crystal, symmetry, functional, result, experimental value
Ni3In2, Pmma, r²SCAN, calculated density 8.95 g/cm³; decomposition energy (negative if stable) 65 meV/atom; cohesive energy (E_coh) 3.86 eV atom⁻¹; electronic density of states at the Fermi level N(EF) 0.51 per eV per atom, -
lepidocrocite (FeO2H), Cmcm, r²SCAN, calculated density 4.24 g/cm³; decomposition energy (negative if stable) 66 meV/atom; cohesive energy (E_coh) 4.55 eV atom⁻¹, "density 4.09 g/cm³ (lepidocrocite (γ), printed as specific gravity)"
Zr2FeCoSb2, P-4m2, r²SCAN, calculated density 7.84 g/cm³; decomposition energy (negative if stable) 61 meV/atom; cohesive energy (E_coh) 4.90 eV atom⁻¹; electronic density of states at the Fermi level N(EF) 0.30 per eV per atom, -
Sc6FeSb2, P-62m, r²SCAN, calculated density 4.73 g/cm³; cohesive energy (E_coh) 4.38 eV atom⁻¹; electronic density of states at the Fermi level N(EF) 0.651 per eV per atom, -
MnCl3, C2/c, r2SCAN+U, calculated density 3.00 g/cm³; decomposition energy (negative if stable) 79 meV/atom; electronic density of states at the Fermi level N(EF) 0.06 per eV per atom, -
MnAuIn, F-43m, r²SCAN, calculated density 9.52 g/cm³; cohesive energy (E_coh) 3.23 eV atom⁻¹; electronic density of states at the Fermi level N(EF) 0.584 per eV per atom, -
Ni8Sn, I4/mmm, r²SCAN, calculated density 9.47 g/cm³; decomposition energy (negative if stable) 54 meV/atom; cohesive energy (E_coh) 4.50 eV atom⁻¹; electronic density of states at the Fermi level N(EF) 1.03 per eV per atom, -
ZnSiTe3, C2/m, r²SCAN, calculated density 4.45 g/cm³; decomposition energy (negative if stable) 52 meV/atom; cohesive energy (E_coh) 2.83 eV atom⁻¹, -
SrMgC4, P42/nnm, r²SCAN, calculated density 2.09 g/cm³; decomposition energy (negative if stable) 225 meV/atom; cohesive energy (E_coh) 5.52 eV atom⁻¹, -
CuVO3, Im-3, GGA-PBE, calculated density 5.61 g/cm³; decomposition energy (negative if stable) 137 meV/atom; cohesive energy (E_coh) 5.26 eV atom⁻¹; electronic density of states at the Fermi level N(EF) 0.36 per eV per atom, -
AgBiOS, P4/nmm, r2SCAN+rVV10, calculated density 8.63 g/cm³; decomposition energy (negative if stable) 0 meV/atom; cohesive energy (E_coh) 3.66 eV atom⁻¹, -
Mg2AuIn2, I4/mmm, GGA-PBE, calculated density 7.05 g/cm³; decomposition energy (negative if stable) 33 meV/atom; cohesive energy (E_coh) 2.41 eV atom⁻¹; electronic density of states at the Fermi level N(EF) 0.42 per eV per atom, -
hafnium(IV) carbide, P63/mmc, r²SCAN, calculated density 11.98 g/cm³; cohesive energy (E_coh) 7.52 eV atom⁻¹; electronic density of states at the Fermi level N(EF) 0.211 per eV per atom, "HfC (B1, Fm-3m): cohesive energy 1510 kJ/mol; HfC (cubic, Fm-3m): density 12.7 g/cm³"
K2PtTe2, Immm, r2SCAN+rVV10, calculated density 5.52 g/cm³; decomposition energy (negative if stable) -48 meV/atom; cohesive energy (E_coh) 3.53 eV atom⁻¹, -
HfZrB4, Cmmm, r²SCAN, calculated density 8.08 g/cm³; decomposition energy (negative if stable) 438 meV/atom; cohesive energy (E_coh) 6.76 eV atom⁻¹; electronic density of states at the Fermi level N(EF) 0.13 per eV per atom, -
GdGa2, P6/mmm, GGA-PBE, calculated density 7.58 g/cm³; cohesive energy (E_coh) 3.63 eV atom⁻¹; electronic density of states at the Fermi level N(EF) 0.47 per eV per atom, -
NiFeN, P4/mmm, GGA-PBE, calculated density 7.39 g/cm³; decomposition energy (negative if stable) 121 meV/atom; cohesive energy (E_coh) 4.96 eV atom⁻¹; electronic density of states at the Fermi level N(EF) 0.69 per eV per atom, -
Cs2ZnSiO4, Cmc21, r²SCAN, calculated density 4.75 g/cm³; decomposition energy (negative if stable) -24 meV/atom; cohesive energy (E_coh) 4.66 eV atom⁻¹, -
Rb3Na3MgS4, P63mc, r2SCAN+rVV10, calculated density 2.69 g/cm³; decomposition energy (negative if stable) 53 meV/atom; cohesive energy (E_coh) 3.16 eV atom⁻¹, -
TlFe2OF5, Immm, r2SCAN+U, calculated density 5.61 g/cm³; decomposition energy (negative if stable) 86 meV/atom, -
EuCu3O4, Pm-3n, r²SCAN, calculated density 7.50 g/cm³; decomposition energy (negative if stable) 13 meV/atom; cohesive energy (E_coh) 4.61 eV atom⁻¹; electronic density of states at the Fermi level N(EF) 0.66 per eV per atom, -
LiSc2Ga, Fm-3m, r²SCAN, calculated density 3.62 g/cm³; decomposition energy (negative if stable) 35 meV/atom; cohesive energy (E_coh) 3.49 eV atom⁻¹; electronic density of states at the Fermi level N(EF) 0.66 per eV per atom, -
Zr2Mn3Co3Ir2, I-4, r²SCAN, calculated density 10.35 g/cm³; cohesive energy (E_coh) 5.40 eV atom⁻¹; electronic density of states at the Fermi level N(EF) 0.32 per eV per atom, -
MnCu4P2, P42/mnm, r2SCAN+rVV10, calculated density 6.66 g/cm³; decomposition energy (negative if stable) 56 meV/atom; cohesive energy (E_coh) 4.03 eV atom⁻¹; electronic density of states at the Fermi level N(EF) 0.14 per eV per atom, -